DFT results

Compound	Symmetry	Theory	Result
YCu3Pd4O12	Im-3	r2SCAN	nearest neighbours (Cu–O) 1.93 Å; nearest neighbours (Pd–O) 2.02 Å; nearest neighbours (Y–O) 2.57 Å
La2Ag3Zn4In	No. 115	r2SCAN	electrons per atom (filled shells, Zn 3d) 10; band centre from the Fermi level (filled shells, Zn 3d) -7.39 eV; electrons per atom (filled shells, In 5s) 1.4; band centre from the Fermi level (filled shells, In 5s) -5.66 eV; electrons per atom (filled shells, In 5p) 2.9; band centre from the Fermi level (filled shells, In 5p) -2.44 eV